DFT results

Within PET-OMAD-S (machine-learned potential), ordered In0.5Ga0.25Al0.25P (No. 8) (remark: without LO-TO splitting) is found to have a highest optical phonon frequency at Γ of 414 cm⁻¹.
Within MACE-MPA-0 (machine-learned potential), Au4SnSb (P4mm) is found to have a lowest optical phonon frequency at Γ (imaginary shown as negative) of 34.65 cm⁻¹.
intermetallic BaPd2Sn2 (No. 12) (+2.4% [100] uniaxial strain) was studied in optB88-vdW, where its density of states N(E) averaged over approximately EF ± 0.2 eV equals 0.537 states/eV per atom.
211 MAX phase V2AlC (-1% [11-20] uniaxial strain) was studied in DFT-PBEsol, where its volume per atom equals 11.6 A^3/atom.